Calculated properties

Compound	Symmetry	System	Theory	Result	observed
spinel MgSc2Se4	Fd-3m	-	r²SCAN	crystallographic density D_x 4.09 g/cm3; E_hull (compound itself excluded from the hull) -6 meV per atom; cohesive energy (E_coh) 4.67 eV atom⁻¹	-
Cd4AsSe2Cl	Pmn21	-	r²SCAN	crystallographic density D_x 5.11 g/cm3; E_hull (compound itself excluded from the hull) 26 meV per atom; cohesive energy (E_coh) 2.36 eV atom⁻¹	-
Ra2IBrF2	P4mm	-	r²SCAN	crystallographic density D_x 6.46 g/cm3; E_hull (compound itself excluded from the hull) 9 meV per atom; cohesive energy (E_coh) 4.46 eV atom⁻¹	-
MnInGaO4	R3m	-	r²SCAN	crystallographic density D_x 6.00 g/cm3; E_hull (compound itself excluded from the hull) 22 meV per atom; cohesive energy (E_coh) 4.78 eV atom⁻¹	-
Cu2Au7HgAlO2	P3m1	-	r2SCAN+rVV10	crystallographic density D_x 15.12 g/cm3; cohesive energy (E_coh) 4.14 eV atom⁻¹; D(E_F) 0.211 per eV per atom	-
Be2C	Fm-3m	-	LDA	crystallographic density D_x 2.57 g/cm3	density = 2.43 g/cm³ (antifluorite)
CrB-type AlHf	Cmcm	-	GGA-PBEsol	crystallographic density D_x 9.22 g/cm3; D(E_F) 0.55 per eV per atom	density = 8.97 g/cm³ (Bf type, powder, directly measured density)
Li5Si	P6/mmm	-	r²SCAN	crystallographic density D_x 1.11 g/cm3; E_hull (compound itself excluded from the hull) 23 meV per atom; cohesive energy (E_coh) 2.27 eV atom⁻¹; D(E_F) 0.41 per eV per atom	-
YCsTe2	R-3m	-	r2SCAN+rVV10	crystallographic density D_x 5.09 g/cm3; E_hull (compound itself excluded from the hull) -88 meV per atom; cohesive energy (E_coh) 4.20 eV atom⁻¹	-
L21 GaNi2Sc	-	-	r²SCAN	crystallographic density D_x 7.18 g/cm3; E_hull (compound itself excluded from the hull) 17 meV per atom; cohesive energy (E_coh) 4.60 eV atom⁻¹; D(E_F) 0.57 per eV per atom	-
CeRh3B	Pm-3m	-	r²SCAN	crystallographic density D_x 10.24 g/cm3; E_hull (compound itself excluded from the hull) -1 meV per atom; cohesive energy (E_coh) 6.09 eV atom⁻¹; D(E_F) 0.81 per eV per atom	-
Mo2NiLi7O10	P-1	-	r²SCAN	crystallographic density D_x 4.31 g/cm3; E_hull (compound itself excluded from the hull) 52 meV per atom; cohesive energy (E_coh) 4.89 eV atom⁻¹; D(E_F) 0.15 per eV per atom	-
ZnCuCa	P-6m2	NM calculation	r²SCAN	crystallographic density D_x 4.54 g/cm3; cohesive energy (E_coh) 2.67 eV atom⁻¹; D(E_F) 0.501 per eV per atom	-
PdMg2	I4/mcm	-	r²SCAN	crystallographic density D_x 4.55 g/cm3; D(E_F) 0.22 per eV per atom	-
Zn2LiGe	Fm-3m	-	r²SCAN	crystallographic density D_x 5.64 g/cm3; E_hull (compound itself excluded from the hull) 216 meV per atom; cohesive energy (E_coh) 2.09 eV atom⁻¹; D(E_F) 0.37 per eV per atom	-
SrSiP2	I-42d	-	r²SCAN	crystallographic density D_x 3.21 g/cm3; E_hull (compound itself excluded from the hull) 15 meV per atom; cohesive energy (E_coh) 4.14 eV atom⁻¹	-
TiCu3S4	P-43m	-	GGA-PBEsol	crystallographic density D_x 3.93 g/cm3; D(E_F) 1.10 per eV per atom	-
Ga2MgAs3H3Se	Cmc21	-	r²SCAN	crystallographic density D_x 3.81 g/cm3; E_hull (compound itself excluded from the hull) 135 meV per atom; cohesive energy (E_coh) 2.89 eV atom⁻¹	-
NbSeI	F-43m	-	optB86b-vdW	crystallographic density D_x 6.31 g/cm3; E_hull (compound itself excluded from the hull) 8 meV per atom	-
SnI2Cl6	I4/m	-	rev-vdW-DF2	crystallographic density D_x 3.35 g/cm3; E_hull (compound itself excluded from the hull) 60 meV per atom	-
BeY2O4	Pnma	-	r²SCAN	crystallographic density D_x 4.58 g/cm3; E_hull (compound itself excluded from the hull) 29 meV per atom; cohesive energy (E_coh) 6.93 eV atom⁻¹	-
NbLiTe2	P63/mmc	-	r²SCAN	crystallographic density D_x 6.42 g/cm3; E_hull (compound itself excluded from the hull) 21 meV per atom; cohesive energy (E_coh) 3.91 eV atom⁻¹	-
ZnLi2Si	F-43m	-	LAK	crystallographic density D_x 3.24 g/cm3	-
TaSnS2	P63/mmc	-	r2SCAN+rVV10	crystallographic density D_x 7.28 g/cm3; E_hull (compound itself excluded from the hull) -19 meV per atom; cohesive energy (E_coh) 5.46 eV atom⁻¹; D(E_F) 0.24 per eV per atom	density = 7.31 g/cm³ (density from cell, neutron powder diffraction)
Cd2Pd2Sr	P4/nmm	-	r²SCAN	crystallographic density D_x 7.60 g/cm3; E_hull (compound itself excluded from the hull) 43 meV per atom; cohesive energy (E_coh) 2.92 eV atom⁻¹; D(E_F) 0.37 per eV per atom	-
Sc2AgNaO4	P-3m1	-	r2SCAN+rVV10	crystallographic density D_x 4.71 g/cm3; E_hull (compound itself excluded from the hull) 1 meV per atom; cohesive energy (E_coh) 5.86 eV atom⁻¹	-
ZrAg2Br6	C2/m	-	r2SCAN+rVV10	crystallographic density D_x 4.88 g/cm3; E_hull (compound itself excluded from the hull) 46 meV per atom; cohesive energy (E_coh) 3.38 eV atom⁻¹	-
CaCu2SnSe4	I222	-	r²SCAN	crystallographic density D_x 5.06 g/cm3; cohesive energy (E_coh) 3.62 eV atom⁻¹	-
InCdCa2	Fm-3m	-	GGA-PBEsol	crystallographic density D_x 4.72 g/cm3; D(E_F) 0.54 per eV per atom	-
OsRuZr4Si4	Cm	-	r²SCAN	crystallographic density D_x 7.51 g/cm3; E_hull (compound itself excluded from the hull) 21 meV per atom; cohesive energy (E_coh) 6.51 eV atom⁻¹; D(E_F) 0.37 per eV per atom	-
CsCl-type RhSi	-	-	r²SCAN	crystallographic density D_x 8.46 g/cm3; E_hull (compound itself excluded from the hull) 339 meV per atom; cohesive energy (E_coh) 5.56 eV atom⁻¹; D(E_F) 0.91 per eV per atom	density = 8.4 g/cm³ (B2, X-ray density)
LiLaGeSe4	P21/m	-	GGA-PBEsol	crystallographic density D_x 4.98 g/cm3	-